- Cd2O5Zn3 (space group R3m): SevenNet-0 (machine-learned potential) heat of formation -1.25 eV/atom
- BeCd4SSe4 (space group Imm2): GGA-PBEsol bulk modulus B0 58 GPa
- GaMnNi (space group I4mm): r²SCAN (remark: doubtful) C44 84.59 GPa, νH 0.330, vL (polycrystal) 4.883 km s⁻¹, aggregate shear-wave velocity VS 2.462 km s⁻¹, elastic Debye temperature θD 349.3 K
- As2CaIrRu (space group I-4m2): HSE average volume per atom 18.6 Å³/atom
- AsCaMg2P (space group P3m1): PET-MAD-S 1.6 (machine-learned potential) (remark: without LO-TO splitting) maximum zone-center phonon frequency (no LO-TO splitting) 313 cm^-1
- Mg2In3GaO8 (space group R-3m), -3.6% biaxial strain in the (11-20) plane: r2SCAN+D4 energy difference ΔE with respect to the unstrained lattice 27.13 meV per atom, direction-averaged in-plane stress σip (positive for tension) -9.987 GPa
- C4Cr (space group P4/mnc): HSE (remark: doubtful) calculated energy band gap 0.00 eV
- Co3Al2Ge2 (space group Immm), +1% biaxial strain in the (100) plane: LAK electronic density of states near the Fermi level (within about 0.2 eV) 0.391 states/eV per atom
- CuI5Na4 (space group Immm): GGA-PBEsol (remark: without LO-TO splitting) maximum zone-center phonon frequency (no LO-TO splitting) 178 cm^-1
- Cl3H4NPb (space group R3), +3.38% shear strain between [1-100] and [0001]: HSE calculated energy band gap 3.50 eV
- CuInAl3GaO8 (space group R3m): HSE calculated Eg^dir 1.449 eV
- Cd4S4SeZn (space group R3m): Stillinger-Weber (force field) C44 37.01 GPa, νH 0.240, vL (polycrystal) 4.894 km s⁻¹, aggregate shear-wave velocity VS 2.862 km s⁻¹, elastic Debye temperature θD 325.7 K
- O6Pd2PtRh3 (space group C2/m): r²SCAN mean nearest-neighbour (NN) distance of palladium for a coordination number of 2 2.001 Å, mean nearest-neighbour (NN) distance of platinum for a coordination number of 2 1.987 Å
- In3S2Te (space group C2/m): PET-OMAD-S+D3(BJ) (machine-learned potential) Voigt–Reuss–Hill shear modulus 12.84 GPa, Young's modulus (Voigt–Reuss–Hill average) 33.86 GPa, highest zone-center phonon frequency of the computed cell 297.4 cm^-1, ΔE_mix vs. R-3m InTe and R-3m InS 13.09 meV per atom, νH 0.318
- C2NNbTi2 (space group P3m1): GGA-PBEsol average volume per atom 10.1 Å³/atom
- C2Ta3V (space group Pm): PET-OMAD-S (machine-learned potential) Voigt–Reuss–Hill shear modulus 108.6 GPa, Young's modulus (Voigt–Reuss–Hill average) 281.2 GPa, νH 0.295, vL (polycrystal) 5.305 km s⁻¹, aggregate shear-wave velocity VS 2.862 km s⁻¹, elastic Debye temperature θD 405.6 K